Computed values

LDA gives MgCdS2 [R3m] (+0.75% biaxial strain in the (0001) plane) a volume of 23.2 Å3/atom.

PBEsol+SOC gives intermetallic ZnGa [R-3m] a volume of 15.9 Å3/atom.